DFT results

O vacancy near the SiO2/Si0.75Ge0.25(001) interface, with Si0.75Ge0.25 strained to Si, distance to interface 1 = 0.4 Å, in a-SiO2, Si coordination number 2
functional: HISS
remark: one site in one model; one charge is only metastable; the same calculation in HSE06 missed its lab check
+2/0 CTL relative to the Si0.75Ge0.25 VBM: -1.27 eV
+1/0 CTL relative to the Si0.75Ge0.25 VBM: -2.60 eV